Computed values

ωB97M-V/C-PCM//B3LYP-D4 with no outer waters and a literature proton hydration energy predicts that the aqueous equilibrium [Co(C3H4N2)(H2O)5]³⁺ ⇌ [Co(C3H4N2)(OH)(H2O)4]²⁺ + H⁺ (ligand, in any protonation state: imidazole) (remark: the same calculation in ωB97M-V/SMD missed its lab check; a species may have a lower form) has an acidity constant pK_a at 25 °C of -12.2.
optB88-vdW//rev-vdW-DF2 gives the reaction Al(CH3)2(Cp)* → Al(CH3)(Cp)* + CH3* on Al-terminated D023-ZrAl3(110) (remark: this method puts whole depositions too far uphill) a reaction energy E_rxn, non-interacting separate adsorbates of -0.08 eV.
r2SCAN+rVV10 predicts that a Ni dopant on a Mo site (NiMo) in 2H-MoTe2 (remark: this charge state isn't settled) has a Bader charge of the Ni atom in charge state 0 of 0.07 e, a Bader charge of the Ni atom in charge state -1 of 0.06 e and a Bader charge of the Ni atom in charge state -2 of 0.04 e.
harmonic transition-state theory on optB88-vdW//rev-vdW-DF2 gives the reaction Ni(CH2CHCH2)* → Ni(CH2CHCH)* + H* on Al-terminated NiAl(100) (remark: the same calculation in rev-vdW-DF2 missed its lab check on barriers) a log10(kf/s⁻¹) at 200 °C of 5.7, a log10(kf/s⁻¹) at 300 °C of 7.0, a log10(kf/s⁻¹) at 400 °C of 7.9 and a log10(k_rev/s⁻¹) at 300 °C, per site at unit coverages of 4.9.
PBEsol predicts that an isolated Mo adatom on Cu(111) whose top layer contains Cr at a fraction of 1/4 (remark: the same calculation in r2SCAN+rVV10 missed its lab check on metal adatoms; functionals disagree on its spin; the added element's arrangement is assumed) has an energy of adsorption from the free atom (negative for stable adsorption) of -4.895 eV.
HSE06 on r2SCAN geometries gives InAs (F-43m) with Ca on 3.12% of the In sites (5.6×10²⁰ cm⁻³) (periodic array of neutral dopants, at the undoped r2SCAN+rVV10 lattice, no spin-orbit coupling) (remark: not checked against measurements) a cell volume times rms matrix element of the dopant potential between valence states separated by 0.52 Å⁻¹ and lying 0.24 eV from the band edge of 37 eV Å³.
r2SCAN+rVV10 with HSE06 band edges gives the W interstitial (W_i) in Al4Sb3As in P-43m (chemically ordered alloy, growth conditions giving the lowest formation energy, Δμ(W) = 0 eV with respect to elemental W) (remark: a lower state may be missing; not checked against measurements) a formation energy (charge +2, Fermi level at VBM) of 2.67 eV, a formation energy (charge +1, Fermi level at VBM) of 3.02 eV, a formation energy (charge 0, Fermi level at VBM) of 3.81 eV, a formation energy (charge -2, Fermi level at VBM) of 7.58 eV and a formation energy for EF in the middle of the band gap of 3.73 eV.
r2SCAN gives a Zn atom (bonded to 4 O; 3.73 Å from the defect) at an O vacancy holding two H (charge 0; as two H on metals; the missing O was bonded to 4 Zn; nearest metals Zn at 1.7 Å, Zn at 2.0 Å, Zn at 2.5 Å, Zn at 3.1 Å and Zn at 3.4 Å) in amorphous oxide of In and Zn in the atomic ratio 1:3 (remark: not checked against measurements; a learned potential made the glass; includes a lasting rearrangement of the glass; with the core hole its sign may differ) an initial-state Zn 1s core-level shift (CLS) from the mean Zn binding energy in the defect-free film of -0.21 eV and a ΔEB(Zn 1s, initial state) with respect to the same site in the defect-free cell of 0.04 eV.
optB88-vdW//rev-vdW-DF2 gives the reaction Ru(CH2CHCHCH2)(PhEt)* → Ru(CH2CHCHCH2)* + PhEt* on Ru(10-15) precovered with 1.2 PhEt per nm² (1.69 nm² cell, PhEt: ethylbenzene) (remark: the same calculation in rev-vdW-DF2 missed its lab check on clean surfaces' barriers; the barrier may be too high, as the path starts above the reactants' lowest state; the saddle has no imaginary mode on a rigid slab; the clean surface's value is doubtful) a difference in gas-referenced transition-state energy between the covered and clean surfaces (covered − clean) of 0.19 eV.
HSE06 predicts that the H–Cd complex (H_i–Cd_Ga) in zinc blende GaP in F-43m (charge -1, spin 1/2, about C3v symmetry, nucleus: Cd with 4 P at 2.50 to 2.68 Å, part of the defect, 4.18 Å from the atom with the most spin) (remark: this charge is never the stable one) has an integrated spin magnetization in the atom's Voronoi volume of 0.168 electrons, a l = 0 projected spin population in the atom's PAW sphere of 0.047 electrons and a l = 1 component of the spin population in the atom's PAW sphere of 0.058 electrons.
RPBE on r2SCAN geometries predicts that a Si dopant on a Nb site (SiNb) in Nb4N3 in I4/mmm (lowest of the nonequivalent sites, elemental-reference or zero-vacancy-energy bounds for the rich limits, equilibrium with other compounds disregarded) (remark: not checked against measurements) has a defect formation energy of dissolved Si, Nb-rich chemical potentials, bulk Si reference of 2.83 eV and a defect formation energy of dissolved Si, N-rich chemical potentials, bulk Si reference of 1.45 eV.
r2SCAN predicts that interstitial O in amorphous In-Ga-Zn oxide (In:Ga:Zn = 1:1:2) (mean over sites) (remark: a learned potential made the glass; not checked against measurements; it may sooner change its charge at some sites; a lower hop is often missed) has a lowest single-hop barrier (charge -2, the spare oxide ion moves on) of 0.86 eV.